DFT results

When ZrO2, tetragonal, S.G. P42/nmc, cation sites 6.25% La and 3.12% W (no applied stress, one SQS realization with cell contents Zr29La2WO64) is calculated with HSE06 hybrid DFT (remark: not checked against measurements), the one third of the trace of the optical dielectric tensor is 4.71.
When the gas-phase dissociation Se(iPr)Cl⁻ → SeCl⁻ + iPr is calculated with ωB97M-V//ωB97X-D3(BJ) (remark: not checked against measurements), the ΔE of dissociation at 0 K is 1.59 eV.
When the aqueous cleavage of the Si-N bond of Si(NH2)2F-NH2 (a cluster model of silicon nitride) by water (helped by H3PO4) (3 further explicit waters, etchant at 1 mol/L, an alternative to the lowest path found, associative path) is calculated with LC-ωPBE-D3(BJ)/SMD//B3LYP-D4 (remark: this method missed its lab check; ωB97M-V's Si-N barriers are far below those from measured etch rates), the free energy of activation ΔG_act (25 °C, max. rise from reactants or any prior minimum) is 108.0 kJ mol⁻¹.
We ran ωB97X-D3(BJ) on an intermediate of the gas-phase ligand exchange SiCl4 + AlH3 → SiHCl3 + AlH2Cl (singlet, with both the old and the new bonds) and found that its r_Al–Cl (bond formed during the reaction) is 2.31 angstrom and its Mayer bond order of the new Al–Cl bond made by the reaction is 0.59.